Computed values

We ran DFT (r2SCAN) on a magnesium-for-aluminum substitution in zinc-blende AlP (q = -1) and found that its nearest-neighbor Mg–P distance (4 P atoms) is 2.48 Å and its longitudinal force constant Φ$_{L}$(Mg–P) for the 4 P atoms nearest to Mg is 5.0 eV/Å².
We ran DFT-PBEsol on a magnesium-for-boron substitution in c-BP (q = -1) and found that its nearest-neighbor Mg–P distance (4 P atoms) is 2.26 Å and its longitudinal force constant Φ$_{L}$(Mg–P) for the 4 P atoms nearest to Mg is 12.1 eV/Å².